zinc-blende indium antimonide in F-43m by r²SCAN → energy of formation -0.2 eV per atom [expt.: formation enthalpy -7.44 kcal/mol (298 K)]
delafossite copper gallium oxide, temperature: 300 by r²SCAN → mean lattice thermal conductivity with one isotope of each element at 300 K by the Boltzmann equation in r2SCAN 30.75 W/(m K), share of the heat-carrying phonons' scattering that is by four-phonon collisions at 300 K by the Boltzmann equation in r2SCAN 14.2 %, free path beyond which half of the heat is carried at 300 K by the Boltzmann equation in r2SCAN 125.9 nm
scandium zirconium nitride (ScZrN2) in P4/mmm by r²SCAN → phonon-limited resistivity at 300 K along the best direction in r2SCAN 10.12 μΩ cm, ratio of the highest to the lowest resistivity by direction in r2SCAN 1.09, phonon-limited resistivity at 77 K by Ziman's formula in r2SCAN 0.56 μΩ cm, rise of the phonon-limited resistivity with temperature at 300 K in r2SCAN 0.482 % per K, Drude lifetime of the electrons at 300 K in r2SCAN 10.3 fs, plasma energy in r2SCAN 6.65 eV
GeNb9O9Cl20F in Cm by G0W0 with spin-orbit coupling → calculated band gap 2.4 eV
hafnium nitride (HfN) in P6_3/mmc, wavelength: 633, thickness: 10 by PBEsol → redness a* -2, yellowness b* 11, chroma C* 11, share of sunlight that a flat surface absorbs 25 %, transmittance of daylight through a film 10 nm thick 42 %, width of the hyperbolic range of photon energy 0.00 eV
AgCuMgAlSe4 in I-4 by r2SCAN+rVV10 (remark: the magnetic order is undecided) → largest atomic moment 0.22 μB, magnetisation 0.05 T, size of the spin polarisation at Fermi level 32 %, lead of parallel spins over the best other order 1 meV per magnetic atom
AlSi2ON3 in P63/m, (11-20) surface by r²SCAN → surface energy 2.6 J/m²
SbNOF8 in P1, spin-unpolarized by r2SCAN+rVV10 → calculated least direct gap 2.89 eV
niobium beryllium germanide (Nb3Be2Ge2) in Immm by PBEsol → shear modulus 116 GPa, Young's modulus 286 GPa
TeSeO4 in P2_1 by r2SCAN+rVV10 → density 5.32 g/cm³, energy above competing phases 17 meV/atom, cohesive energy 3.70 eV/atom [expt.: TeSeO4 (Cc): density 4.927 g/cm³ (X-ray diffraction)]
V2MoSi in P42/mmc by r²SCAN → net moment 0.0 μB per atom
Pr3HfAs2F7 in R3m by r²SCAN (remark: 4f moments left out) → net moment 0.0 μB per atom